First-principles data

Ru(dmbd)(CO)3 adsorbed on Ru(10-15), dmbd: 2,3-dimethylbutadiene by detailed balance with unit sticking on r2SCAN+rVV10//rev-vdW-DF2 (remark: the same calculation in rev-vdW-DF2 missed its lab check on binding energies) => log₁₀ of the desorption rate coefficient in s⁻¹ at 200 °C -29.8, log₁₀ of the desorption rate coefficient in s⁻¹ at 300 °C -21.0, log₁₀ of the desorption rate coefficient in s⁻¹ at 400 °C -14.8
HfBi₂ (space group Pnnm, orthorhombic), structure optimized with r2SCAN, axes chosen so that b > a > c by r²SCAN (remark: without dispersion, so weakly bound layers or chains may lie too far apart) => ballistic-limit conductance per cross-sectional area, current crossing the (001) plane 0.112 ×10¹⁵ S/m², ballistic-limit conductance per cross-sectional area, current crossing the (100) plane 0.0730 ×10¹⁵ S/m², ballistic-limit conductance per cross-sectional area, current crossing the (010) plane 0.119 ×10¹⁵ S/m², ballistic-limit conductance per cross-sectional area, current crossing the (110) plane 0.0879 ×10¹⁵ S/m², ballistic-limit conductance per cross-sectional area, current crossing the (101) plane 0.108 ×10¹⁵ S/m², ballistic-limit conductance per cross-sectional area, current crossing the (011) plane 0.113 ×10¹⁵ S/m²
gaseous (tert-butylimido)tris(ethylmethylamido)tantalum (Ta(NtBu)(NEtMe)3), Ta atom (bonded to 4 N), isolated molecule by r2SCAN ΔSCF on r2SCAN+rVV10 geometries (remark: its lab check passed, but lacked some of these elements; its calibration, in a metal, may not carry over; less sure for a transition metal in a compound) => binding energy E_b of the tantalum 4f7/2 level with respect to the vacuum level on a scale anchored to one measured peak 28.94 eV
amorphous SiO₂ with 4.1×10¹⁴ OH/cm², MoO2Cl2 adsorbed on a full inhibitor layer of butanoic acid (bound by nPrCOOH + OH* → C4H7O2* + H2O; 3.4 per nm²), less one molecule per cell,, A = 1.45 nm² per cell by r2SCAN+rVV10 (remark: not checked against measurements; one patch of a glass that a learned potential made; the slab has a lower form) => molecular ΔE_ads (negative for binding) -0.77 eV
H transfer from adsorbed H₂O to adsorbed acac, giving Hacac* + OH*, on Ir(111), Hacac: acetylacetone (enol), acac: acetylacetonate by harmonic transition-state theory on optB88-vdW//rev-vdW-DF2 (remark: the same calculation in rev-vdW-DF2 missed its lab check on barriers) => log₁₀(k_1/s⁻¹), forward step, per site with θ = 1 for each adsorbed reactant, T = 200 °C 7.9, log₁₀(k_1/s⁻¹), forward step, per site with θ = 1 for each adsorbed reactant, T = 300 °C 8.6, log₁₀(k_1/s⁻¹), forward step, per site with θ = 1 for each adsorbed reactant, T = 400 °C 9.1
gas-phase dissociative ionization e⁻ + SiF(OMe)3 → Si(OMe)3⁺ + F + 2 e⁻ by r2SCAN-D4//ωB97X-D3(BJ) (remark: not checked against measurements) => 0 K thermochemical limit for the reaction 13.09 eV
gaseous GaCl2(OMe), name: dichloro(methoxo)gallium by r2SCAN-D4//ωB97X-D3(BJ) (remark: not checked against measurements) => vertical IP 10.37 eV, AIE 9.82 eV, EA_vert 0.23 eV, electron affinity E(optimized neutral) − E(optimized anion) 1.62 eV, anion vertical electron detachment energy (VEDE) 3.12 eV
gas-phase reaction Ti(NHMe)(NMe2)3 → TiH(NMe2)3 + HN=CH2 by transition-state theory on r2SCAN-D4//PBE0-D3(BJ) (remark: not checked against measurements) => base-10 logarithm of the high-pressure limiting rate constant (in s⁻¹) at 200 °C -11.1, base-10 logarithm of the high-pressure limiting rate constant (in s⁻¹) at 300 °C -6.9, base-10 logarithm of the high-pressure limiting rate constant (in s⁻¹) at 400 °C -3.9